## α-quartz SiO₂(0001) surface at a geminal hydroxyl coverage of 9.7 nm⁻², surface O atom (bonded to H and Si, and to Al of the adsorbate; donating an H bond to O; 0.1 Å above the adsorbate-free surface's top heavy atom) beside intact adsorbed AlEt3, coverage 0.70 per nm²
PBEsol ΔSCF on r²SCAN+rVV10 geometries results
remark: its lab check passed, but had no case like this
O 1s XPS binding energy referred to the vacuum level of the surface before adsorption and calibrated to a single measured peak: 538.91 eV
O 1s binding energy shift relative to the substrate peak: 0.93 eV

## a single Sn adatom on Cu(100), unreacted with the surface
r²SCAN+rVV10 results
remark: this method missed its lab check
energy released on adsorbing a free atom from vacuum (positive if exothermic): 4.02 eV

## non-crystalline In–Ga–Zn oxide with [In]:[Ga]:[Zn] = 1:3:6, O atom (bonded to 1 In and 3 Zn; 3.11 Å from the defect) at interstitial H (charge -1; as H on metal; nearest metals Ga at 1.6 Å, Zn at 1.9 Å, Ga at 2.5 Å, Zn at 3.2 Å and Zn at 3.5 Å)
LAK on r²SCAN geometries results
remark: such values missed their lab check; a learned potential made the glass; usually not the lowest form at this charge
¹⁷O QCC (C_Q): 3.22 MHz

## clean TiSi₂(001) with the C54 structure, HfCl4 adsorbed on a full inhibitor layer of acetic acid (bound by AcOH → C2H3O2* + H*; 3.2 per nm²), 1.57 nm² cell
transition-state theory on optB88-vdW//r²SCAN+rVV10 results
remark: not checked against measurements; the slab has a lower form; with estimated vibrations
Arrhenius desorption activation energy of the intact molecule at 250 °C: 1.59 eV
log10(k_des/s⁻¹) for molecular desorption at 150 °C: -1.4
log10(k_des/s⁻¹) for molecular desorption at 250 °C: 2.3
log10(k_des/s⁻¹) for molecular desorption at 350 °C: 4.7

## F at the W(001)/TiN(001) coincidence interface, substituting on the most open W site, one solute atom per 0.80 nm², matched at 8:9 surface cells, rotated by 45°, TiN strained by -0.2% and -0.2%
r2SCAN results
remark: not checked against measurements; an idealized interface, with no sites tried inside the TiN; the solute relaxes over 1 Å off that site
segregation energy ΔE_seg from a bulk W substitutional site (negative if bound): -2.73 eV

## TaPd (space group P4/nmm)
r²SCAN + Boltzmann transport with electron-phonon scattering results
remark: this method missed its lab check on Hall coefficients for a constant mean free path; so anisotropic that a polycrystal's value can lie far from the mean
low-field ordinary Hall constant at 295 K for a field applied along the a direction (positive if hole-like): 2.88 ×10⁻¹⁰ m³/C
low-field ordinary R_H (295 K, H ∥ c): 0.109 ×10⁻¹⁰ m³/C
orientation-averaged normal Hall coefficient at 295 K (low field, negative for n-type conduction): 1.96 ×10⁻¹⁰ m³/C
lattice-scattering-limited Hall mobility at 295 K based on averages over directions: 14 cm²/Vs

## gaseous Al(vinyl)Cl⁻, singlet, anion of: chloro(vinyl)aluminium
ωB97X-D3(BJ) results
ZPE correction: 1.140 eV
harmonic frequency of the softest vibrational mode: 57 cm^-1
highest vibrational frequency in the harmonic approximation: 3126 cm^-1

## Re segregated to the coincidence interface between Mo(110) and Si-terminated 3C-SiC(111), one solute atom per 0.84 nm², matched at 6:5 surface cells, rotated by 19.5°, SiC strained by 2.3% and 0.2%
PBEsol results
remark: the same calculation in r2SCAN missed its lab check; an idealized interface, with no sites tried inside the SiC; includes a transfer of charge that parted faces wouldn't have
effect of solute on work of separation, per solute atom, Rice-Wang (positive = cohesion-enhancing, negative = embrittling), SiC-side fracture surface carrying the solute: 1.95 eV

## amorphous InGaZnO₄ (quenching rate = 270 K/ps) with one O atom replaced by F, at an O site originally bonded to Ga at 1.87 Å, Zn at 2.03 Å, Zn at 2.05 Å, In at 2.26 Å, Fermi level at the conduction band minimum, against ½F2 and ½O2
HISS results
remark: a learned potential made the glass; not checked against measurements; one site in one model; includes a lasting rearrangement of the glass
E_form, charge state +1: -0.04 eV
E_form, charge state -1: 0.09 eV

## hydrogen-passivated Si(100)-2×1 surface with a single H on every dimer atom, surface Si atom (bonded to H and 2 Si, and to Cl of the adsorbate; level with the adsorbate-free surface's top heavy atom) beside reacted GaCl3 (inserted into a surface Si-Si bond), coverage 0.85 per nm²
r²SCAN+rVV10 results
remark: other products may be lower
bonded Si–H distance: 1.49 angstrom
bond distance R(Si–Si): 2.34 angstrom
r(Si_surf–Cl_ads): 2.13 angstrom

## RhF₂ adsorbed on the Rh (111) facet
optB88-vdW//rev-vdW-DF2 results
remark: the same calculation in rev-vdW-DF2 missed its lab check
E_f [reference phases: Rh(s), HF(g), H₂(g)]: 0.69 eV

## an isolated pair of neutral Mg and Hg atoms, lowest electronic state found
scalar-relativistic r²SCAN results
HOMO energy at 1.2 Å: -4.22 eV
HOMO energy at 1.3 Å: -3.94 eV
HOMO energy at 1.4 Å: -3.75 eV
HOMO energy at 1.5 Å: -3.62 eV
HOMO energy at 1.6 Å: -3.83 eV
HOMO energy at 1.8 Å: -3.90 eV

## dissociative electron attachment to gas-phase SnH₂(THF) yielding H⁻ and SnH(THF), thf: tetrahydrofuran
PBE0-D3(BJ)//ωB97X-D3(BJ) results
remark: not checked against measurements
thermochemical onset at 0 K: 2.06 eV

## amorphous SiCN:H with a hydrogen content of 21 at.% (simulation cell Si₄₆N₃₂C₂₆H₂₈), reaction Si-H + HF → Si-F + H2 of one molecule with one Si-H bond, at one 1.47 Å bond picked for a low transition state, with the attacked Si bonded to 1 H, 2 N and 1 C, and the leaving H to 1 Si
transition-state theory on r²SCAN+rVV10 results
remark: not checked against measurements; the glass is a bond-switching model; other bonds change too; this glass's gap and easiest reactions may be those of defects; may be several orders of magnitude too high; the highest of 3 saddles; the H passes by way of another atom; a higher saddle may lie on the way; no tunnelling or back reaction
log₁₀ k (k in s⁻¹, from the reactant complex, 25 °C): 2.6
log10 of the reaction rate per bond in s⁻¹ at 25 °C, in equilibrium with the gas at 1 bar: -1.9

## clean Mo(110), Ti atom (bonded to 4 Cl, and to 2 Mo of the surface) of intact adsorbed TiCl4, coverage 0.89 per nm²
RPBE ΔSCF on r²SCAN+rVV10 geometries results
remark: not checked against measurements; partly dissociated, with a bond stretched by over 18%; at best metastable, as a reacted form is lower; less sure for a transition metal in a compound
E_B(Ti 2p3/2) + Φ(adsorbate-free surface) − E_B(Ti 2p3/2 of Ti bonded to 4 Cl in gas-phase TiCl₄): -5.99 eV

## gas-phase dissociative electron attachment e⁻ + 4-CF3C6H4NH2 → C7H6F2N (SMILES Nc1ccc([C](F)F)cc1) + F⁻, parent molecule: 4-(trifluoromethyl)aniline
r²SCAN-D4//ωB97X-D3(BJ) results
remark: not checked against measurements
thermochemical onset at 0 K: 1.62 eV

## polar o-Hf₀.₅Zr₀.₅O₂ with 6.25% of the cations replaced by Ti, (001) film at -2% biaxial strain, one quasi-random Hf15Zr15Ti2O64 cell, uniform polarization reversal through the tetragonal structure
PBEsol results
remark: the same calculation in r2SCAN+rVV10 missed its lab check; real films switch at far lower fields
E_c,int from the path's maximum slope, forward direction: 13.9 MV/cm
backward-switching intrinsic E_c, from the steepest gradient of the energy–polarization path: 15.4 MV/cm

## free pair of neutral carbon and lead atoms, lowest electronic state found, classical scattering by the repulsive part of the potential, Pb striking C at rest, by laboratory energy
scalar-relativistic r²SCAN results
remark: not checked against measurements
nuclear stopping power per unit atomic number density at 1825 eV: 564 eV Å²
nuclear stopping power per unit atomic number density at 5475 eV: 1000 eV Å²
nuclear stopping power per unit atomic number density at 18251 eV: 1670 eV Å²
nuclear stopping power per unit atomic number density at 54753 eV: 2320 eV Å²

## amorphous In₂O₃ (a-In₂O₃), O atom (bonded to 4 In; 3.88 Å from the defect) at an O vacancy (charge +2; the missing O was bonded to 3 In; nearest metals In at 2.4 Å, In at 2.6 Å, In at 2.8 Å, In at 3.8 Å and In at 3.9 Å)
r2SCAN results
remark: not checked against measurements; a learned potential made the glass; without the cell's charged background, about 0.2 eV higher per unit of positive charge; with the core hole its sign may differ
initial-state ΔBE(O 1s) vs. the O mean in the defect-free film: 0.85 eV
defect-induced initial-state shift in the O 1s binding energy of the same atom: 0.15 eV

## gas-phase reaction MoO2I2 → MoOI2 + O
PBE0-D3(BJ) results
remark: not checked against measurements
enthalpy of bond dissociation at 298 K: 566.0 kJ mol⁻¹
ΔS of reaction at T = 298 K and p = 1 bar: 158 J/(mol K)

## *Ta(CH₃O)₄ → *Ta(CH₃O)₃ + *CH₃O on the Al-terminated (110) facet of Al₃Ta
rev-vdW-DF2 results
remark: this method puts whole depositions too far uphill
reaction energy relative to isolated adsorbed species, without coadsorbate interactions: 0.37 eV

## a-WO₃ surface (4.1 OH nm⁻²) representing the native oxide of tungsten, reaction Mo(CO)6 → Mo(CO)5* + CO, 1.46 nm² cell
HSE06-D3(BJ)//r²SCAN+rVV10 results
remark: r2SCAN+rVV10 missed its lab check on barriers; an approximate top, which may be no true saddle; one patch of a glass that a learned potential made
energy barrier with respect to the adsorbed state: 1.46 eV
transition-state energy relative to the separated reactants: 0.67 eV

## heavily doped SiGe (F-43m) with 0.926% substitution of Si by B ([B] = 2.2×10²⁰ cm⁻³), ordered alloy, periodic array of neutral dopants, at the undoped r2SCAN lattice, no spin-orbit coupling
r2SCAN results
remark: not checked against measurements
free holes per dopant: 1

## gas-phase dissociative electron attachment e⁻ + GaCpMe2 → GaMe2⁻ + Cp
PBE0-D3(BJ)//ωB97X-D3(BJ) results
remark: not checked against measurements
thermochemical onset at 0 K: 2.01 eV